Calculations on the etch step (*O)3Si(SH) + HF(g) + H2O(g) → (*O)2SiF(SH) + *OH + H2O(g) (HF breaking the Si-O back bond, with H2O as the proton's relay) on α-cristobalite SiO2(101) with 4.9 single silanols per nm² (1.63 nm² cell) with rev-vdW-DF2//r2SCAN+rVV10 (remark: r2SCAN+rVV10 missed its lab check on barriers; a better way to the gas may need less) yield a max(E_later − E_earlier) over all pairs of states on the reaction pathway, desorption included of 1.89 eV. With rev-vdW-DF2//r2SCAN+rVV10, we obtain for the ligand transfer F* + AlCl(CH3)2 → Cl* + AlF(CH3)2, which hands Cl to a top Hf atom (originally bonded to 5 F and 3 O; already with 2 Cl in place of as many F; already 2.8 Å from its original site) on F-covered monoclinic HfO₂(-111), 18.3 F atoms/nm² (1.31 nm² cell) (remark: r2SCAN+rVV10 missed its lab check on barriers; no saddle was found; the barrier from the intact adsorbed state is unknown; the starting surface has a lower form; the surface is metastable, as it has a lower form) a largest cumulative energy rise from any state to a later one on the reaction and desorption pathway of 1.38 eV. With HSE06-D3(BJ)//r2SCAN+rVV10, we obtain for the etch step (*Si)(*SiH)2SiH + HBr(g) → (*Si)(*SiH)2SiBr + H2(g) (HBr replacing H) on H-terminated Si(110) (one H per surface Si atom) (1.25 nm² cell) (remark: r2SCAN+rVV10 missed its lab check on barriers; includes a rearrangement after desorption) a max(E_later − E_earlier) over all pairs of states on the reaction pathway, desorption included of 1.25 eV. With r2SCAN+rVV10 on rescaled rev-vdW-DF2 geometries, we obtain for outward hopping of atomic H at the Ru(10-10) facet (1.4 H atoms/nm², from its most stable site up to 2.15 Å deep to that on the surface) an overall ΔE‡ (no ZPE correction) of 0.14 eV. With RPBE on rescaled rev-vdW-DF2 geometries, we obtain for outward diffusion of H at the stepped Ir(211) surface (the most weakly bound atom of an adsorbed layer of 9.6 H atoms/nm² (7 per cell), with the others left on the surface, from its most stable site up to 2.15 Å deep to that on the surface) (remark: not checked against measurements) an overall ΔE‡ (no ZPE correction) of 0.03 eV.